First-principles data

Task: estimate the r2SCAN-L result for hexagonal Ti5Ta [P-62m] (remark: doubtful: it includes the strain energy of another functional's geometry).
Answer: enthalpy of formation 0.1 eV atom⁻¹

Task: estimate the PBEsol result for cubic Mg4Bi3 [I-43d].
Answer: enthalpy of formation -0.2 eV atom⁻¹

Task: estimate the PET-OMat-S (machine-learned potential) result for monoclinic CePd2Al3In5 [Cm].
Answer: enthalpy of formation -0.4 eV atom⁻¹

Task: estimate the PBEsol result for CdPbAsP [Cc].
Answer: enthalpy of formation 0.1 eV atom⁻¹

Q: What does PBEsol give for trigonal MgCd2Zn3O6 [P31m]?
A: The enthalpy of formation is -1.5 eV atom⁻¹.

Task: estimate the SCAN result for tetragonal AgBF5 [P4/n] (remark: doubtful: it includes the strain energy of another functional's geometry).
Answer: enthalpy of formation -2.3 eV atom⁻¹

Task: estimate the mBEEF result for HfGeO4 [I41/amd] (remark: doubtful: it includes the strain energy of another functional's geometry).
Answer: enthalpy of formation -2.8 eV atom⁻¹

Task: estimate the vdW-DF-cx result for monoclinic InRhBr6 [C2].
Answer: enthalpy of formation -0.9 eV atom⁻¹